When MgWRh2 in #123 is calculated with r²SCAN, the first-step magnesium uptake by weight of starting material is 3.9 %.

When La2Ga6Al in #164 is calculated with r²SCAN, the first-step magnesium uptake by weight of starting material is 1.5 %.

When Zr6ZnTl in #200 is calculated with r²SCAN, the first-step magnesium uptake by weight of starting material is 5.9 %.

When MgZrGa2 in #123 is calculated with r²SCAN, the first-step magnesium uptake by weight of starting material is 2.4 %.

When Hf2TiN3 in #164 is calculated with r²SCAN, the first-step magnesium uptake by weight of starting material is 0.9 %.

We ran r²SCAN on Y2Sn in Pnma and found that its first-step magnesium uptake by weight of starting material is 2.7 %.

We ran r²SCAN on Zr4BN in #74 and found that its first-step magnesium uptake by weight of starting material is 9.4 %.

We ran r²SCAN on PuGaSb2 in #20 and found that its first-step magnesium uptake by weight of starting material is 8.3 %.